{"formula": "SrMnZrN3", "sg": "P21/m, #11", "xc": "DFT (PBEsol)", "shortest interatomic distance [Å]": 1.814}
{"formula": "InAl3As4", "sg": "P1, #1", "xc": "DFT (PBEsol)", "electron band mass [m0]": 0.08}
{"formula": "HfTa3C2", "sg": "C2/m, #12", "xc": "DFT (PBEsol)", "formation energy per atom [eV per atom]": -0.6}
{"formula": "Mn4Ir3PtSn4", "sg": "P-43m, #215", "xc": "r2SCAN meta-GGA", "remark": "not the ground state", "B_0 [GPa]": 126}
{"formula": "Y3Se2S2", "sg": "C2/m", "xc": "BEEF-vdW", "computed VBM–CBM gap [eV]": 0.0}
{"formula": "ZrSbSe", "sg": "C2/m", "case": "Ge substituting for Sb, 1 in 10", "xc": "r2SCAN meta-GGA", "lattice constant a [Å]": 6.763, "cell length b [Å]": 13.20, "cell length c [Å]": 3.765, "avg. dopant–NN distance (6 neighbors) [Å]": 2.870, "ΔV/V (per-atom volumes) [%]": -1.401}
{"formula": "BaPtPd2", "sg": "C2/m, #12", "case": "neutral Pd vacancy (V_Pd), 36-atom supercell, referenced to the pure elements", "xc": "HSE06 hybrid DFT", "remark": "doubtful: it includes the strain energy of another functional's geometry", "ΔE_f [eV]": 1.6}
{"formula": "Bi3SbTe6(010) surface", "sg": "P21/m, #11", "case": "slab thickness = 4.3 Å", "xc": "DFT-LDA", "remark": "doubtful: it includes the strain energy of another functional's geometry", "surface energy σ [J m-2]": 0.3}
{"formula": "K2CdO2(010) surface", "sg": "Pbcn, #60", "case": "slab thickness = 12.3 Å", "xc": "PET-OMat-S (machine-learned potential)", "surface energy σ [J m-2]": 0.5}
{"formula": "RhTeBr", "sg": "C2/m, #12", "case": "sheet, 1 ML", "xc": "r²SCAN+D3(BJ)-ATM", "CBM depth below vacuum [eV]": 4.3}
{"formula": "CrB-type TaB", "case": "Nb on the Ta site (Nb_Ta), 12.5% Nb substitution", "xc": "r2SCAN meta-GGA", "average DOS within approximately ±0.4 eV of the Fermi level [states/eV per atom]": 0.202}
{"formula": "MnFe2Co2(001) surface", "sg": "Fmmm, #69", "case": "slab thickness = 9.9 Å", "xc": "DFT (PBEsol)", "net magnetization [Bohr magnetons per atom]": 1.7}
{"formula": "LiMnF4(010) surface", "sg": "P21/c, #14", "case": "slab thickness = 11.6 Å", "xc": "HSE06 hybrid DFT", "largest local magnetic moment (spin contribution) [Bohr magnetons]": 3.455}
{"formula": "MgAg2TiSe4(100) surface", "sg": "I-4, #82", "case": "slab thickness = 11.8 Å", "xc": "HSE06 hybrid DFT", "CBM depth below vacuum [eV]": 4.3}
{"formula": "AgGa2Se4", "sg": "P-42m, #111", "case": "neutral Se vacancy (V_Se), periodic cell with 28 atoms", "xc": "r2SCAN meta-GGA", "mean outward relaxation of the nearest neighbours around the defect [Å]": 0.599, "largest atomic shift in the host crystal [Å]": 0.718}
{"formula": "La3RuTe", "sg": "C2/m, #12", "xc": "r2SCAN meta-GGA", "remark": "doubtful: the cell's symmetry or starting geometry may have kept it from a lower structure", "lattice constant a [Å]": 12.49, "cell length b [Å]": 4.417, "cell length c [Å]": 11.47}
{"formula": "Y5GeTe4", "sg": "I4/m", "case": "(001) surface, 6.0 Å film", "xc": "r2SCAN meta-GGA", "average nearest-neighbor distance [Å]": 2.946, "distance between the top and bottom atomic planes of the slab [Å]": 3.703, "shortest interatomic distance [Å]": 2.797}
{"formula": "Ta2Te3", "sg": "C2/m, #12", "case": "sheet, 2 layers thick", "xc": "HSE06+D3(BJ)", "work function Φ [eV]": 4.8}
{"formula": "MnVP2O8F2", "sg": "P-1", "case": "neutral Mn-on-P antisite, 28-atom cell, from the pure elements", "xc": "r2SCAN meta-GGA", "remark": "doubtful", "ΔE_f [eV]": 3.5}
{"formula": "In3Al2P5", "sg": "C2/m, #12", "xc": "HSE12s", "average DOS within approximately ±0.4 eV of the Fermi level [states/eV per atom]": 0.347}
{"formula": "VIrCuGa(110) surface", "sg": "F-43m, #216", "case": "slab thickness = 10.5 Å", "xc": "DFT (PBEsol)", "surface energy σ [J m-2]": 2.0}
{"formula": "BaHfP2", "sg": "R-3m, #166", "xc": "r2SCAN meta-GGA", "average DOS within approximately ±0.2 eV of the Fermi level [states/eV per atom]": 0.126}
{"formula": "WMo4Si3", "sg": "I4/mcm", "case": "(101) surface, 6.6 Å film", "xc": "r²SCAN+SOC", "remark": "doubtful: it includes the strain energy of another functional's geometry", "surface energy σ [J m-2]": 2.4}
{"formula": "HgInPSe(11-20) surface", "sg": "R3m, #160", "case": "slab thickness = 10.5 Å", "xc": "DFT (PBEsol)", "CBM depth below vacuum [eV]": 4.5}